1. SbSBr (Pnma), neutral Sb-on-S antisite, 24-atom cell, from the pure elements: HSE06+D3(BJ) (remark: doubtful: it includes the strain energy of another functional's geometry) energy of formation 2.20 eV
2. Au2Cu2Sn3Bi (P3m1), neutral C interstitial, 32-atom cell, from the pure elements: SevenNet-0 (machine-learned potential) energy of formation 3.41 eV
3. ordered In₀.₅Al₀.₅Se (R3m, No. 160), neutral O at an interstitial site, 28-atom supercell, referenced to the pure elements: WC (remark: doubtful: it includes the strain energy of another functional's geometry) energy of formation -2.19 eV
4. Hf2Au8Zn (C2/m), neutral Zn interstitial, 33-atom cell, from the pure elements: r2SCAN energy of formation 0.48 eV
5. Sc₆SiAs₂Se₃ (C2/m, No. 12), neutral Se-site vacancy (site 1 of 2), 36-atom supercell, referenced to the pure elements: SevenNet-l3i5 (machine-learned potential) energy of formation 3.74 eV
6. BeLa₃CrS₇ (P6₃, No. 173), neutral S-site vacancy (site 2 of 3), 24-atom supercell, referenced to the pure elements: r2SCAN (remark: not the ground state) energy of formation 3.19 eV
7. Sc₃CoZn₂ (P4/mmm, No. 123), neutral Sc on the Co site, 24-atom supercell, referenced to the pure elements: HSE06 (remark: doubtful: it includes the strain energy of another functional's geometry) energy of formation 2.82 eV
8. MgZn₆O₇ (R3, No. 146), neutral Zn-site vacancy (site 1 of 2), 28-atom supercell, referenced to the pure elements: PBEsol energy of formation 5.66 eV
9. LaAlGe (P6₃/mmc, No. 194), neutral La-site vacancy (site 2 of 2), 48-atom supercell, referenced to the pure elements: HSE06 (remark: doubtful: it includes the strain energy of another functional's geometry) energy of formation 3.35 eV
10. Ga3NPAs (P3m1), neutral H interstitial, 48-atom cell, from the pure elements: r2SCAN energy of formation -0.21 eV
11. Hg₂Zn₅S₆Te (R3m, No. 160), neutral Zn-site vacancy (site 5 of 5), 42-atom supercell, referenced to the pure elements: PBEsol (remark: doubtful) energy of formation 1.53 eV
12. Ba₄Ca₃Mg (P4/mmm, No. 123), neutral Ca-site vacancy (12-fold site), 32-atom supercell, referenced to the pure elements: r2SCAN (remark: doubtful: it relaxed to a cell whose proportions differ from the given one's by over 8%) energy of formation 0.79 eV
13. Mg₇In₄Sn (P-3m1, No. 164), neutral Mg-site vacancy (site 4 of 4), 48-atom supercell, referenced to the pure elements: LDA (remark: doubtful: it includes the strain energy of another functional's geometry) energy of formation 1.05 eV
14. TcF₂Cl₂ (Cmmm, No. 65), neutral Tc-site vacancy, 30-atom supercell, referenced to the pure elements: PET-OMat-S (machine-learned potential) (remark: doubtful: it includes the strain energy of another functional's geometry) energy of formation 6.38 eV
15. Ta4SiC2 (Cmcm), neutral Ta vacancy (4-fold site), 42-atom cell, from the pure elements: SevenNet-l3i5 (machine-learned potential) energy of formation 3.84 eV
16. In4Al3P4As3 (P1), neutral P-on-In antisite (site 4 of 4), 28-atom cell, from the pure elements: rev-vdW-DF2 (remark: doubtful: it includes the strain energy of another functional's geometry) energy of formation 2.05 eV
17. Cd₂Zn₅Te₇ (R3m, No. 160), neutral Te-site vacancy (site 4 of 7), 42-atom supercell, referenced to the pure elements: r2SCAN energy of formation 2.44 eV
18. PtPdAgGa (P4mm, No. 99), neutral Pt on the Pd site, 32-atom supercell, referenced to the pure elements: HSE06 (remark: doubtful: it includes the strain energy of another functional's geometry) energy of formation 0.11 eV
19. ordered In₀.₂₅Ga₀.₇₅Se₀.₅S₀.₅ (P-3m1, No. 164), neutral In-site vacancy, 48-atom supercell, referenced to the pure elements: r2SCAN+D3(BJ) energy of formation 3.13 eV
20. Cd3STe2 (P3m1), neutral S vacancy (site 1 of 2), 48-atom cell, from the pure elements: PET-MAD-S 1.6 (machine-learned potential) energy of formation 2.77 eV
21. ScMo₂Fe₉ (R-3m, No. 166), neutral Mo-site vacancy, 36-atom supercell, referenced to the pure elements: r2SCAN (remark: doubtful: it includes the strain energy of another functional's geometry) energy of formation 2.11 eV
22. MoNi₁₄Ge (P4/mmm, No. 123), neutral Ni-site vacancy (site 2 of 5), 32-atom supercell, referenced to the pure elements: PBEsol energy of formation 1.36 eV
23. PbCdSeTe (P1, No. 1), neutral Pb on the Se site (next to 1 Cd and 2 Pb), 36-atom supercell, referenced to the pure elements: r2SCAN-L (remark: doubtful: it includes the strain energy of another functional's geometry) energy of formation 1.84 eV
24. Cd3Hg2S4Te (Imm2), neutral Hg vacancy (next to 4 S), 30-atom cell, from the pure elements: PBEsol energy of formation 2.50 eV